{"formula": "bond scission in a free Si₅H₁₂ molecule to form Si(SiH₃)₃ and SiH₃", "xc": "ωB97M-V//ωB97X-D3(BJ)", "remark": "not checked against measurements", "BDE(0 K) [eV]": 3.16}
{"formula": "the gas-phase dissociation OsF6 → OsF5 + F", "xc": "PBE0-D3(BJ)//ωB97X-D3(BJ)", "remark": "not checked against measurements", "BDE(0 K) [eV]": 3.39}